Simulation summary

With PET-OMAD-S (machine-learned potential), we obtain for the neutral point defect $\mathrm{V_{Zr}}$ in Zr$_3$IrGa$_5$ [P31m, no. 157] (27-atom simulation cell, with respect to the elemental phases) a formation enthalpy of 2.75 eV.
Calculations on the point defect $\mathrm{Si_{As}}$ (next to 1 Ga and 3 In) in In$_2$Ga$_2$BAs$_5$ [R3m, no. 160] (20% Si substitution) with DFT (PBEsol) yield a N(E) within ~0.4 eV of E$_F$ of 0.159 states/eV per atom.